When a neutral V_Sb center in BiMgYSb (space group No. 129) (32-atom supercell) is calculated with PBE, the mean radial displacement of the defect's first coordination shell (positive outward) is -0.094 angstrom and the maximum host-atom displacement is 0.286 angstrom.
When a neutral Cu-on-Ag antisite (site 2 of 3) in CuAg7O4 (space group R-3m) (24-atom cell) is calculated with PBE, the mean radial displacement of the defect's first coordination shell (positive outward) is -0.245 angstrom and the maximum host-atom displacement is 0.248 angstrom.